{"compound": "Ti3VC4", "space_group": "Cmmm", "system": "dilute As solute", "method": "DFT-r2SCAN", "ΔH_sol(As on C site) [eV]": 2.46, "ΔH_sol(As on C site) at saturation [eV]": 2.65, "misfit volume of substitutional arsenic on the carbon sublattice [Å3]": 13.5}
{"compound": "Al4V2O9", "space_group": "P-3c1", "system": "element: V", "method": "PBEsol+U+V", "average linear-response Hubbard U [eV]": 5.77, "linear-response inter-site V averaged over the ligands [eV]": 0.95, "PBEsol+U+V d-orbital weight at the VBM [%]": 48}
{"compound": "Ag2SiO3", "space_group": "P212121", "method": "r2SCAN+rVV10", "compression modulus [GPa]": 102}
{"compound": "Na6CoF8", "space_group": "Fm-3m", "method": "DFT-HSE06", "volume [Å³ per atom]": 13.2}